Computed values

| compound | space group | theory | result |
|---|---|---|---|
| Mg2Ir2B | No. 65 | r2SCAN | 5d orbital population per Ir atom (occupied states) 8.3; DOS-weighted average of E − EF over occupied Ir 5d states -3.36 eV; 2p orbital population per B atom (occupied states) 2.8; DOS-weighted average of E − EF over occupied B 2p states -5.31 eV |
| Pt4Cu7 | No. 2 | r2SCAN | density of states at the Fermi level 0.47 per eV per atom |
| RbAu2In2 | No. 12 | r2SCAN | Re(ε) at 633 nm -7.4; imaginary part of the dielectric constant at a wavelength of 633 nm 11 |
| RuSeS | No. 198 | r2SCAN | modulus of rigidity 115 GPa; Young's modulus of elasticity 281 GPa; Poisson's ratio 0.22; density 7.21 g/cc; inverse volume compressibility 164 GPa; AU 0.35 |
| Sc2Rh5In | Pbam | r2SCAN | imaginary part of the interband dielectric function at 0.5 eV 104; imaginary part of the interband dielectric function at 0.75 eV 65; imaginary part of the interband dielectric function at 1 eV 44; imaginary part of the interband dielectric function at 1.25 eV 25; imaginary part of the interband dielectric function at 1.5 eV 20; imaginary part of the interband dielectric function at 2 eV 21 |
| K2Sn2Se5 | No. 15 | r²SCAN+rVV10 | modulus of rigidity 13.0 GPa; Young's modulus of elasticity 33.5 GPa; Poisson's ratio 0.28; density 4.42 g/cc; inverse volume compressibility 24.7 GPa; AU 0.73 |
| LaHfIn6 | No. 123 | r2SCAN | volume per atom 25 Å3/atom |
| Sr4Bi4Mn2Nb4O23 | No. 12 | r²SCAN+U shifted to the HSE06 gap | calculated absorption onset relative to the band gap 0.69 eV; direct absorption onset at α = 10 μm⁻¹ 4.06 eV; α_dir(589 nm) 0.00 per μm; photovoltaic efficiency limit of a 0.5 μm film from direct optical transitions 4.3 % |
| Hf4Co7Ge6 | Im-3m | r2SCAN | 5d orbital population per Hf atom (occupied states) 3.2; DOS-weighted average of E − EF over occupied Hf 5d states -3.31 eV; 3d orbital population per Co atom (occupied states) 7.9; DOS-weighted average of E − EF over occupied Co 3d states -2.21 eV; 4s orbital population per Ge atom (occupied states) 1.3; DOS-weighted average of E − EF over occupied Ge 4s states -9.81 eV |
| RbTl2U3Se8 | No. 8 | r²SCAN+rVV10 | Fermi-level DOS including spin-orbit effects 0.15 per eV per atom |
| Zr5As3S | P63/mcm | r2SCAN | absolute value of the nuclear quadrupole coupling constant of sulfur 3.96 MHz; maximum sulfur nuclear quadrupole resonance (NQR) frequency 1.98 MHz |
| AcNiF6 | No. 12 | r²SCAN+U | 3d orbital population per Ni atom (occupied states) 7.9; mean energy of the filled nickel 3d states measured from the valence band edge -3.42 eV; 6d orbital population per Ac atom (occupied states) 0.8; mean energy of the filled actinium 6d states measured from the valence band edge -3.55 eV; 5f orbital population per Ac atom (occupied states) 0.3; mean energy of the filled actinium 5f states measured from the valence band edge -3.18 eV |
| LaCoSb2 | No. 139 | r2SCAN | volume per atom 25 Å3/atom |
| AgSbP2S6 | No. 2 | r²SCAN+rVV10 | C45 1.3 GPa; C46 -2.2 GPa; C56 9.3 GPa |
| 1T-SnSe2 | P-3m1 | r²SCAN+rVV10 | electric field gradient (EFG) Vzz at tin nuclei 0.112 ×10²¹ V/m²; EFG asymmetry parameter η at the Sn site 0.00; electric field gradient (EFG) Vzz at selenium nuclei -7.52 ×10²¹ V/m²; EFG asymmetry parameter η at the Se site 0.00 |
| TbTmO2(OH)2 | Pm | r2SCAN | effective electron mass in the b direction 0.41 m₀; me* (⊥ bc) 0.50 m₀; electron m* (∥ c) 0.55 m₀ |